BEEF-vdW run on Ta3Co4Ge4 (Immm) finished: volume per atom = 14 A^3/atom
MACE-MPA-0 (machine-learned potential) run on Co3CuNi4 (Cm), biaxially strained by -1.5% in the (001) plane finished: volume per atom = 11 A^3/atom
HISS run on DyZnSi (P-6m2) finished: volume per atom = 20 A^3/atom
PBEsol run on Ba2Mg4Ni2ZnCd (P4mm) finished: volume per atom = 24 A^3/atom